Simulation summary

formula & system & functional & remark & mean energy of the majority-spin Nb d level in the conduction band (above the valence band edge) [eV] & bottom of the majority-spin Nb d level in the conduction band (above the valence band edge) [eV] & top of the majority-spin Nb d level in the conduction band (above the valence band edge) [eV] & filling of the majority-spin Nb d level in the conduction band [%] & share on Nb of the majority-spin Nb d level in the conduction band [%] \\
\hline
ZnO (P63mc) with Nb on 6.25% of the Zn sites (2.6×10²¹ cm⁻³) & periodic array of neutral dopants, at the undoped r2SCAN lattice, no spin-orbit coupling & HSE06 on r2SCAN geometries & not checked against measurements & 2.77 & 2.68 & 2.88 & 100 & 79 \\